Simulation summary

DFT-HSE06 run on Co2SbBr8 (C2/m, no. 12) finished: magnitude of the largest Co magnetic moment within atomic spheres = 2.59 Bohr magnetons, magnitude of the largest Br magnetic moment within atomic spheres = 0.13 Bohr magnetons, magnitude of the largest Sb magnetic moment within atomic spheres = 0.11 Bohr magnetons
r2SCAN with spin–orbit coupling run on Pb2VO2(SeO3)2Cl (P21) finished: SOC-induced valence-band spin splitting = 2 meV, spin-splitting energy ΔE (CB) = 0.00 meV
DFT-r2SCAN run on CaSc2AlO (P4/mmm) finished: Sc–O nearest-neighbor distance = 2.22 Å, Ca–O nearest-neighbor distance = 2.32 Å, Ca–Al nearest-neighbor distance = 3.14 Å
r2SCAN+rVV10 run on PbCs4Cl6 (R-3c, no. 167) finished: Cs 5p PDOS per atom integrated over occupied states = 6.0, band center ε_5p − E_VBM of occupied Cs states = -6.67 eV, Pb 6s PDOS per atom integrated over occupied states = 1.9, band center ε_6s − E_VBM of occupied Pb states = -5.77 eV, Pb 6p PDOS per atom integrated over occupied states = 1.3, Cl 3p PDOS per atom integrated over occupied states = 5.7
DFT-r2SCAN run on ordered Ta0.8Nb0.2 (I4/m, no. 87) finished: shear modulus G = 59.0 GPa, Young's modulus = 161 GPa, Poisson's ratio = 0.36, volumetric mass density = 15 g/cm³, bulk modulus B = 198 GPa, elastic anisotropy (universal index) = 0.02
r2SCAN+U run on Mn3SrO6 (Cc, no. 9) finished: Mn 3d PDOS per atom integrated over occupied states = 4.9, band center ε_3d − E_VBM of occupied Mn states = -4.03 eV, O 2p PDOS per atom integrated over occupied states = 5.1, band center ε_2p − E_VBM of occupied O states = -3.35 eV
DFT-r2SCAN run on Mn3Ta (R-3m, no. 166) finished: DOS at the Fermi level (SOC included) = 0.85 per eV per atom, cohesive energy Ec including the spin-orbit interaction = 4.23 eV/atom
DFT-HSE06 run on MgGeF4 (C2, no. 5) finished: computed electronic band gap = 5.67 eV
r2SCAN+rVV10 shifted to the HSE06 gap run on RbGdCl4 (P-1) finished: zero-frequency electronic refractive index = 1.70, high-frequency dielectric constant = 2.89, index of refraction at 589 nm = 1.72, long-wavelength refractive-index anisotropy = 0.033, birefringence at a wavelength of 589 nm = 0.035, νd = 51
r2SCAN+rVV10 run on Re2BeO8 (P-3m1, no. 164) finished: energy above the ground-state hull = 35 meV/atom, cohesion energy = 5.74 eV/atom, volumetric mass density = 5.67 g/cm³, ΔHf (incl. SOC) = -1.850 eV/atom
r2SCAN with spin–orbit coupling run on TiCr2Rb2Se6 (C2/m, no. 12) finished: magnetic anisotropy constant K = 0.011 MJ/m³, magnetic anisotropy energy (MAE) = 0.0098 meV per magnetic atom, spin magnetisation = 0.25 T
DFT-r2SCAN run on Ni9Se8 (Fm-3m, no. 225) finished: shear modulus G = 37.9 GPa, Young's modulus = 99.7 GPa, Poisson's ratio = 0.31, volumetric mass density = 6.68 g/cm³, bulk modulus B = 89.7 GPa, elastic anisotropy (universal index) = 0.00